| crystal | space group | case | method | remark | result |
|---|---|---|---|---|---|
| Al(CH3)2Cl_ad → Al(CH3)Cl_ad + CH3_ad on Br-precovered Al3Ti(110) (Al-term., 8.6 Br_ad/nm²) | - | slab cell with a surface area of 1.4 nm² | RPBE//rev-vdW-DF2 | the layer has a lower arrangement that the search missed; counts from the reactant's rearranged layer; the top may be too high, as its layer is in a higher form than the reactant's; may include a further rebuilding of the surface; a lower path, on which other bonds change too, may exist; only an estimate, as no saddle converged | energy of the transition state relative to the gas-phase reactant 5.65 eV |
| 4H-SiC(0001):OH, with a 1:1 ratio of OH to top-layer Si atoms | - | ordered monolayer of the silanetriol C2H8O3Si (O-H* + R-Si(OH)3 → O-Si(OH)2R* + H2O, R = ethyl), 4.88 molecules per square nanometre, with 2 in the computational cell | optB88-vdW on rev-vdW-DF2 geometries | not checked against measurements; on the hexagonally stacked one of this polytype's two terraces; the silanes aren't cross-linked | reaction energy per molecule (from the uncoated surface and the gas, negative if favourable) -0.16 eV |
| elementary step Co(CH2CHCH2)(CO)3* + * → Co(CH2CHCH2)(CO)2* + CO* on Co(0001) | - | - | optB88-vdW//rev-vdW-DF2 | this method puts whole depositions too far uphill; a ligand is bound by another atom than usual | reaction energy (each species adsorbed separately) -0.48 eV |
| SrHfO3 perovskite (2 In_Hf + 1 O vacancy per 8 f.u.) | - | lowest-energy ordering sampled, stress-free Pm structure | DD-PBE0 on r2SCAN+rVV10 geometries | not checked against measurements | calculated band gap 4.3 eV |
| Ir(CH2CHCH2)(CO)3* dissociation into Ir(CO)3* and CH2CHCH2* on O-precovered Ir(211) (7.7 O/nm²) | - | slab cell with a surface area of 1.82 nm² | harmonic transition-state theory on r2SCAN+rVV10//rev-vdW-DF2 | the same calculation in rev-vdW-DF2 missed its lab check on clean surfaces' barriers; the barrier may be too high, as the path starts above the reactants' lowest state; a lower path may have been missed; may be too fast, as any rise to the separated fragments isn't counted | log10 of the reaction probability per collision from the gas (300 °C, if the layer doesn't block it) 0.0 |
| amorphous Si2N2O with 1.7 NH2, 3.4 OH and 3.4 NH per nm² | - | C atom (bonded to 3 H and Ga; one of 3 alike) of intact adsorbed GaMe3, coverage 0.85 per nm² | PBEsol ΔSCF on r2SCAN+rVV10 geometries | its lab check passed, but had no case like this; one small patch, and a learned potential made the glass; the surface is metastable, as it has a lower form | core-level C 1s binding energy (from the vacuum level of the adsorbate-free surface, calibrated to one measured line) 288.25 eV |
| monoclinic zirconia | - | ruthenium substituting for zirconium (RuZr), charge -1, spin 1/2, about C1 symmetry, nucleus: O with 1 Ru at 2.00 Å and 2 Zr at 2.05 to 2.08 Å, 2.0 Å from the atom with the most spin | r2SCAN on HSE06 geometries | in a test radical the isotropic part was over 25% off the all-electron value | isotropic ¹⁷O hyperfine coupling a -1.56 MHz; axial ¹⁷O hyperfine coupling b (A∥ = a + 2b) -4.97 MHz |
| reaction of [Bi(NH3)2(H2O)6]³⁺ with NH3 in water to yield [Bi(NH3)3(H2O)5]³⁺ and H2O | - | - | ωB97M-V/SMD//B3LYP-D4 with 12 explicit outer waters | this method missed its lab check; the method's mean absolute error on like measurements is 2.5 log units | log10 of the binding constant at 25 °C 1.9; standard Gibbs energy of reaction at 25 °C -11.0 kJ/mol |
| the gas-phase reaction AlMe2Et → AlHMe2 + C2H4 | - | - | transition-state theory on r2SCAN-D4//PBE0-D3(BJ) | not checked against measurements; the saddle lies below the separated products | log10 of the high-pressure rate constant in s⁻¹ (200 °C) -0.7; log10 of the high-pressure rate constant in s⁻¹ (300 °C) 1.6 |
| Ti36Al54N10 in amorphous form | - | prepared by the melt-quenching technique | PBEsol | a learned potential made the glass | shortest distance from N to the nearest N 2.53 Å; shortest distance from N to the nearest Ti 1.92 Å; shortest distance from N to the nearest Al 1.91 Å; shortest distance from Ti to the nearest Ti 2.44 Å; shortest distance from Ti to the nearest Al 2.51 Å; shortest distance from Al to the nearest Al 2.48 Å |
| 1T-hafnium disulfide | - | vanadium substituting for hafnium | r2SCAN+rVV10 with HSE06 band edges | this method missed its lab check on levels | zero phonon line (electron capture at charge 0) 1.21 eV; relaxation energy (electron capture at charge 0) 0.43 eV; mean phonon energy (electron capture at charge 0) 33 meV; lower bound on the Huang Rhys factor (electron capture at charge 0) 12.8; classical barrier to nonradiative capture (electron capture at charge 0) 0.36 eV; emission width at 300 K (electron capture at charge 0) 0.37 eV |
| zero-bias MIM junction of FE ZrO2(001) (Pca2_1) with Mo(110) on both sides | - | 8 cation planes thick, bcc Mo strained to fit the film, abrupt single-domain model, polarization counted from cubic fluorite, with 1/2 N added for each outermost cation at its top interface, at the bottom electrode | TASK on r2SCAN+rVV10 geometries | the same calculation in r2SCAN+rVV10 missed its lab check; includes any change in the interface's bonding | change in the electron barrier on polarization switching (pointing away from the electrode minus toward it) -0.09 eV |
| cubic indium phosphide | F-43m | defect pair of sulfur substituting for phosphorus and magnesium substituting for indium (SP–MgIn), charge 0, atom: P with 1 Mg at 2.50 Å and 3 In at 2.53 to 2.55 Å, 2.5 Å from the defect | HSE06 ΔSCF on r2SCAN geometries | such values missed their lab check, which had only other elements; one k-point can split like atoms by about 0.3 eV | core-level P 2p binding-energy shift (relative to the perfect crystal) -0.37 eV |
| baddeleyite-type hafnium oxide | - | selenium substituting for oxygen (SeO), q = -1, S = 1/2, 3-fold coordinated O site with a mean Hf–O distance of 2.08 Å, approximate C1 symmetry | HSE06 | - | net spin on all the Hf atoms 0.67 electrons; net spin on all the O atoms 0.32 electrons; net spin on all the Se atoms 0.01 electrons |
| exchange reaction AlHCl2(g) + BH3(g) → AlH2Cl(g) + BH2Cl(g) | - | - | collision-limit rate theory on ωB97M-V//ωB97X-D3(BJ) | not checked against measurements; no saddle was found, and the real rate may be far lower; the pair may be trapped as a complex | log10 of an upper bound on the reaction probability per collision (100 °C, high-pressure limit) -7.7; log10 of an upper bound on the reaction probability per collision (200 °C, high-pressure limit) -6.0; log10 of an upper bound on the reaction probability per collision (300 °C, high-pressure limit) -4.9; log10 of an upper bound on the reaction probability per collision (400 °C, high-pressure limit) -4.1 |
| sphalerite (zinc sulfide) | - | fluorine interstitial (F_i) | r2SCAN | - | distance from the F atom to its nearest neighbour, S (charge +1) 1.75 Å |